Calculated properties

Ti–O bond cleavage in Ti(OH)$_{3}$-OTi(OH)$_{3}$ (a cluster model of TiO$_{2}$) by HF in aqueous solution, without additional explicit water molecules, etchant 1 mol L⁻¹, route in which the metal binds the incoming group first by ωB97M-V/SMD//B3LYP-D4 (remark: this method missed its lab check; includes the metal's uptake of water; the metal may hold too few waters; forms with a further bridge, which can be much lower, were left out) -> ΔG$_{PC}$ relative to isolated reactants (T = 25 °C) -13.2 kJ/mol
cleavage of the Si-N bond in Si(NH$_{2}$)$_{3}$-NH$_{2}$ (a Si3N4 model cluster) by aqueous F⁻, extra explicit waters: 6, etchant: 1 M, mechanism: associative by ωB97M-V/C-PCM//B3LYP-D4 (remark: this method missed its lab check) -> ΔG$_{PC}$ relative to isolated reactants (T = 25 °C) -18.3 kJ/mol
In–N bond cleavage in In(OH)$_{2}$(H$_{2}$O)-NH$_{2}$ (a cluster model of InN) by HF in aqueous solution, 3 additional explicit H₂O, etchant at 1 mol L⁻¹, path starting with binding of the new group at the metal center by PBE0-D3(BJ)/SMD//B3LYP-D4 (remark: this method missed its lab check; includes the metal's uptake of water; the metal may hold too few waters) -> ΔG$_{PC}$ relative to isolated reactants (T = 25 °C) -3.6 kJ/mol
Si–Ge bond cleavage in SiH$_{2}$(GeH$_{3}$)-GeH$_{3}$ (a cluster model of SiGe) by HF$_{2}$⁻ in aqueous solution, extra explicit waters: 4, etchant: 1 M, mechanism: associative by ωB97M-V/SMD//B3LYP-D4 (remark: this method missed its lab check) -> ΔG$_{PC}$ relative to isolated reactants (T = 25 °C) -52.6 kJ/mol
the aqueous cleavage of the Si-O bond of Si(OSiH3)(OH)2-OSiH3 (a cluster model of SiO2) by HF2⁻, 4 further explicit waters, etchant at 1 mol/L, associative path by r²SCAN-D4/SMD//B3LYP-D4 (remark: this method missed its lab check) -> ΔG$_{PC}$ relative to isolated reactants (T = 25 °C) 6.8 kJ/mol
the aqueous cleavage of the Si-O bond of Si(OH)2F-OSi(OH)3 (a cluster model of SiO2) by H3PO4, no further explicit waters, etchant at 1 mol/L, associative path by r²SCAN-D4/SMD//B3LYP-D4 (remark: this method missed its lab check) -> ΔG$_{PC}$ relative to isolated reactants (T = 25 °C) 11.8 kJ/mol
aqueous cleavage of the Si-O bond of SiF-O at a corner of the cube Si8O12, whose other corners bear H (a cluster model of SiO2) by HF, extra explicit waters: 3, etchant: 1 M, mechanism: associative by r²SCAN-D4/SMD//B3LYP-D4 (remark: this method missed its lab check) -> ΔG$_{PC}$ relative to isolated reactants (T = 25 °C) 22.4 kJ/mol
Ge-O bond breaking by acid hydrolysis (H$_{3}$O⁺, aqueous) in the Ge(OH)$_{3}$-OGe(OH)$_{3}$ cluster model of GeO$_{2}$, extra explicit waters: 4, etchant: 1 M, mechanism: associative by LC-ωPBE-D3(BJ)/SMD//B3LYP-D4 (remark: this method missed its lab check; probably too high, as the hydronium must stay beside the bond) -> ΔG$_{PC}$ relative to isolated reactants (T = 25 °C) 34.2 kJ/mol
cleavage of the Ge–Ge bond in Ge(GeH$_{3}$)(OH)$_{2}$-GeH$_{3}$ (Ge cluster model) by F⁻ in aqueous solution, no extra explicit H2O, [etchant] = 1 M, associative mechanism by ωB97M-V/C-PCM//B3LYP-D4 (remark: this method missed its lab check; with so few waters the separated reactants lie too high, so the etchant seems too reactive) -> ΔG$_{PC}$ relative to isolated reactants (T = 25 °C) -1.1 kJ/mol
etch reaction of Ge(OH)$_{3}$-GeH$_{3}$ with NH$_{4}$⁺/HF$_{2}$⁻ (germanium cluster model, Ge-Ge bond breaking, aqueous), 3 more waters included explicitly, 1 mol dm⁻³ etchant with its components already associated, proceeds associatively by PBE0-D3(BJ)/SMD//B3LYP-D4 (remark: this method missed its lab check) -> ΔG$_{PC}$ relative to isolated reactants (T = 25 °C) 5.8 kJ/mol
the aqueous cleavage of the Si-N bond of SiF2-NH in the ring SiF2NH(SiH2NH) (a cluster model of silicon nitride) by HF2⁻, 3 further explicit waters, etchant at 1 mol/L, associative path by ωB97M-V/C-PCM//B3LYP-D4 (remark: this method missed its lab check) -> ΔG$_{PC}$ relative to isolated reactants (T = 25 °C) -153.6 kJ/mol
the aqueous cleavage of the Zr-O bond of Zr(OH)3-OZr(OH)3 (a cluster model of ZrO2) by HF with H3O⁺, 3 further explicit waters, etchant at 1 mol/L, its parts already together, a path on which the metal first binds the new group by ωB97M-V/SMD//B3LYP-D4 (remark: this method missed its lab check; includes the metal's uptake of water; the metal may hold too few waters; forms with a further bridge, which can be much lower, were left out) -> ΔG$_{PC}$ relative to isolated reactants (T = 25 °C) -165.6 kJ/mol
Ge-O bond breaking in the cluster Ge(GeH$_{3}$)$_{2}$(OH)-OGeH$_{3}$, modelling the native oxide of germanium, by H$_{3}$PO$_{4}$ in aqueous solution, extra explicit waters: 3, etchant: 1 M, mechanism: associative by ωB97M-V/SMD//B3LYP-D4 (remark: this method missed its lab check) -> ΔG$_{PC}$ relative to isolated reactants (T = 25 °C) -2.1 kJ/mol
In–As bond cleavage in InCl$_{2}$(H$_{2}$O)-AsH$_{2}$ (a cluster model of InAs) by HCl in aqueous solution, route starting with metal binding of the new group, in 1 M pre-associated etchant with 3 extra explicit solvent waters by ωB97M-V/C-PCM//B3LYP-D4 (remark: this method missed its lab check; includes the metal's uptake of water; the metal may hold too few waters) -> ΔG$_{PC}$ relative to isolated reactants (T = 25 °C) -26.9 kJ/mol
neutral Si–O bond hydrolysis in Si(OH)$_{2}$F–OSi(OH)$_{3}$ (SiO$_{2}$ cluster model) in water, associative mechanism, in pure water, 6 extra water molecules treated explicitly by LC-ωPBE-D3(BJ)/SMD//B3LYP-D4 (remark: this method missed its lab check) -> ΔG$_{PC}$ relative to isolated reactants (T = 25 °C) 14.9 kJ/mol
the aqueous cleavage of the Si-Ge bond of Si(OH)3-GeH3 (a cluster model of SiGe) by water (helped by NH3), 3 further explicit waters, etchant at 1 mol/L, associative path by ωB97M-V/C-PCM//B3LYP-D4 (remark: this method missed its lab check) -> ΔG$_{PC}$ relative to isolated reactants (T = 25 °C) -61.8 kJ/mol